Q: What does r²SCAN give for lanthanum oxide in P-3m1 (A-type phase, stretched along [2-1-10] under uniaxial stress) (remark: past the first instability in r2SCAN)?
A: The dilatation at 22.5% applied strain in tension is 9.6 %, the dilatation at 25% applied strain in tension is 10.6 % and the dilatation at 27.5% applied strain in tension is 9.2 %.

Task: estimate the HISS result for a nitrogen-for-oxygen substitution (NO) in anatase titanium dioxide in I41/amd (net magnetization 2 μB (q = +3), 1 μB (q = +2), metastable geometry for q = +2) (remark: one charge is never the lowest (negative U); the host also self-traps holes; from an extrapolated curve; such barriers missed their lab check, and real ones can be far lower).
Answer: classical activation energy for hole capture at charge +2, from the CC diagram 0.21 eV

Q: What does optB86b-vdW on r²SCAN geometries give for vacancy-mediated migration of osmium in titanium nitride in Fm-3m (occupying the Ti lattice site, associated with a missing Ti atom) (remark: not checked against measurements)?
A: The solute–vacancy binding energy (positive = attractive) is 0.32 eV.

Q: What does r²SCAN give for Ta on Sn's site next to Zn on Sn's site in rutile SnO2 in P42/mnm (in its lowest form at each charge) (remark: not checked against measurements)?
A: The defect relaxation volume in charge state -1 at E_F = E_VBM is -0.8 Å³, the charge-state -1 relaxation volume, Fermi level pinned to the conduction band edge is -9.4 Å³, the ∂E^f/∂ε_biax, (001) plane, tensile ε > 0, q = -1, E_F = VBM is -14 meV/% and the strain sensitivity of the charged-state formation energy at the VBM, q = -1, uniaxial tensile stress along [100], signed per unit tensile strain is -3 meV/%.

Q: What does HSE give for the carbon-carbon pair (CN–CN) in sinoite (disilicon dinitride oxide) (energetically preferred configuration in each charge state) (remark: not checked against measurements)?
A: The charge-state transition level (0/-1) referenced to the VBM is 2.46 eV, the pressure coefficient of ε(0/-1) − E_V is 13 meV/GPa and the shift per unit pressure of the (0/-1) trap depth measured from the conduction band edge, E_C − E_T is 45 meV/GPa.

Q: What does HSE give for Hf on Al's site next to a vacancy of Al in wurtzite AlN in P63mc (charge +1, spin 3/2, about Cs symmetry, nucleus: N with 3 Al at 1.87 to 1.89 Å, with the most spin, mean of 2 alike) (remark: the ground state is unsure)?
A: The principal component of A(¹⁴N) with the smallest absolute value is -3.03 MHz, the ¹⁴N principal hyperfine coupling constant (middle by magnitude) is -3.08 MHz, the principal ¹⁴N hyperfine coupling constant of largest magnitude is 34.5 MHz and the core-polarization contribution to the ¹⁴N isotropic hyperfine coupling constant is -12.4 MHz.

Q: What does RPBE//rev-vdW-DF2 give for the elementary step N2H4* + Cl* ⟶ NH2NH* + HCl* on Cl-precovered Mo(110) at 5.3 Cl per nm² (1.12 nm² surface supercell) (remark: not checked against measurements; the layer rearranges into a higher form than its reference, and a lower one may exist; an adsorbed state may be short-lived)?
A: The reaction energy for separately adsorbed reactants and products is 0.84 eV.

Task: estimate the r²SCAN on HSE06 geometries result for Ga on Si's site next to S on O's site in α-quartz SiO2 in P3221 (charge 0, spin 1/2, about C1 symmetry, nucleus: O with 2 Si at 1.62 Å, 3.08 Å from the atom with the most spin).
Answer: e²qQ/h for ¹⁷O -5.12 MHz and N↑ − N↓ in the atom's Voronoi cell 0.030 electrons

Task: estimate the BEEF-vdW on rescaled rev-vdW-DF2 geometries result for Si-terminated C49-TiSi2(021) with one Ti atom 4.2 Å below the surface replaced by Ta (axes labelled so that a < c < b) (remark: the same calculation in rev-vdW-DF2 missed its lab check on pure metals; the real surface would probably be partly covered by its own adatoms).
Answer: substitutional energy of Ta at the Ti site (μ_Ta and μ_Ti from the pure solids) 0.48 eV and E_seg (vs. equivalent site 4.5 Å deep, negative when this site is preferred) -0.07 eV

Q: What does r²SCAN give for an O atom (bonded to 1 In and 4 Zn; 2.13 Å from the defect) at interstitial H (charge +1; as a hydroxyl; nearest metals Zn at 2.4 Å, In at 2.5 Å, Zn at 2.5 Å, In at 2.6 Å and Zn at 3.0 Å) in amorphous In-Zn oxide (In:Zn = 1:3) (remark: such values missed their lab check; a learned potential made the glass)?
A: The NQCC C_Q for ¹⁷O is -2.54 MHz and the EFG tensor asymmetry is 0.17.

Task: estimate the HSE result for the boron interstitial (B_i) in Aurivillius-phase strontium bismuth tantalate in Cmc21 (remark: a lower state may be missing; a further charge may be stable; this method missed its lab check).
Answer: highest stable charge state 3 e and minimum stable charge state 0.00 e

Q: What does harmonic transition-state theory on r²SCAN+rVV10//rev-vdW-DF2 give for N2H4* → NH2NH* + H* on Ru(0001) with 3.1 Me-amd per nm² (1.59 nm² cell, Me-amd: N,N'-dimethylacetamidinate) (remark: the same calculation in rev-vdW-DF2 missed its lab check on clean surfaces' barriers; any barrier to entering the layer is left out)?
A: The log10 of the reactive sticking probability at 300 °C, assuming no blocking by the layer is -2.5.

Task: estimate the r²SCAN result for non-polar orthorhombic (Pbcn) HfO2 with La on 6.25% of the cation sites and H on 3.12% of the anion sites (stress-free, one quasi-random Hf30La2O62H2 cell) (remark: not checked against measurements).
Answer: shortest lattice parameter of the pseudocubic cell 4.954 Å, intermediate axis length of the pseudocubic unit cell 5.238 Å and longest pseudocubic lattice constant 5.737 Å

Task: estimate the HSE06 on r²SCAN geometries result for the O atom (of those within 4 Å) whose 1s level changes most at an O vacancy (charge +2) in amorphous InGaZnO4 (remark: such values missed their lab check; a learned potential made the glass; some sites include a lasting rearrangement of the glass).
Answer: mean absolute nuclear quadrupole coupling constant C_Q of oxygen-17 across 71 sites 3.86 MHz, minimum absolute nuclear quadrupole coupling constant C_Q of oxygen-17 among 71 sites 1.01 MHz, maximum absolute nuclear quadrupole coupling constant C_Q of oxygen-17 among 71 sites 7.15 MHz, standard deviation (1σ) of the magnitude of the ¹⁷O quadrupolar coupling constant C_Q over 71 sites 1.51 MHz and site-averaged magnitude of C_Q for ¹⁷O coordinated to 2 In and 1 Ga (5 sites) 5.04 MHz

Q: What does HSE give for O vacancy in amorphous In–Ga–Sn–O with a cation ratio In:Ga:Sn of 1:1:1 (Fermi energy at E_C, chemical potential set by ½O2) (remark: a learned potential made the glass; not checked against measurements; some of its traps are shallow in r2SCAN, and may ionise in a larger cell)?
A: The σ(E_f) over sites, q = 0 is 0.59 eV.

Task: estimate the transition-state theory on RPBE with PBEsol's prefactor result for one adsorbed Mg atom on an Hf(0001) substrate (remark: the same calculation in r2SCAN+rVV10 missed its lab check on barriers; the slab's magnetism may be an artefact; only a scale, as the barrier is under 3 kT).
Answer: adatom hop rate per path along the easy diffusion direction at 100 °C 1.5e+11 s⁻¹, adatom hop rate per path along the easy diffusion direction at 250 °C 3.5e+11 s⁻¹ and adatom hop rate per path along the easy diffusion direction at 400 °C 5.6e+11 s⁻¹